Computed values

compound, symmetry, case, theory, remark, result, measured
zinc selenide (ZnSe), -, -, HSE06, -, calculated E_gap 2.46 eV, band gap = 2.8 eV (bulk)
Ti4ZnInN2, P-6m2, -, r²SCAN, -, E_form -1.18 eV per atom, -
TaWN2, Cmc21, -, r²SCAN, -, resistivity ρ at 300 K 32.8 μΩ cm, -
diyttrium carbide electride, R-3m, "(0001) biaxial strain, ε = +1.6%", PET-OMAD-S (machine-learned potential), -, energy difference ΔE with respect to the unstrained lattice 5.469 meV per atom; average of the two in-plane principal stresses (tension taken as positive) 2.414 GPa, -
LuGeNO2, Imma, -, BLYP, -, directionally averaged hole effective mass (harmonic mean) 0.711 m_e, -
RbIn4I5, I4/m, "(001) biaxial strain, ε = +0.75%", PBE0+SOC, without LO-TO splitting, highest-frequency Γ mode without LO–TO splitting 99 cm⁻¹, -
CaCuAsN, P4/nmm, -, PET-OMat-S (machine-learned potential), -, min. optical phonon freq. at Γ (imag. as negative) 74.32 cm⁻¹, -
WRuIr2, I4/mmm, -, SOGGA, -, volume 14.1 A^3/atom, -